According to DFT (PBEsol), TiW2Mn (P4/nmm) (-1.2% biaxial strain in the (001) plane) has a volume of 14.1 Å^3/atom.

According to HSE06 hybrid DFT, CoPtIr2Ge2Si6 (Pm) has a volume of 15.1 Å^3/atom.

At the r2SCAN+D3(BJ) level, C4H10Se (P1) (remark: doubtful) shows a volume of 9.3 Å^3/atom.

At the r2SCAN meta-GGA level, Cd7Se6Te (C2/m) shows a volume of 23.9 Å^3/atom.